Computed values

According to DD-PBE0, an O vacancy in amorphous InGaZnO4 of low density (5.24 g/cm³) (168-atom sample no. 8) (remark: a learned potential made the glass; not checked against measurements; corrected for the glass's own relaxation) has a depth of the thermodynamic transition level ε(+2/0) below the CBM, using the most stable site for each charge of 0.45 eV.